Crystal, Case, Theory, Remark, ¹⁷O NMR quadrupolar coupling parameter C_Q [MHz], Quadrupole asymmetry parameter η
amorphous InGaZnO4 (a-InGaZnO4), "O atom (bonded to 1 In, 1 Ga and 2 Zn; 2.74 Å from the defect) at an O vacancy (charge +2; the missing O was bonded to 2 In and 2 Ga; nearest metals Ga at 2.2 Å, In at 2.3 Å, Ga at 2.3 Å, In at 2.7 Å and Zn at 3.0 Å)", DFT (r2SCAN), such values missed their lab check; a learned potential made the glass; includes a lasting rearrangement of the glass, -2.96, 0.81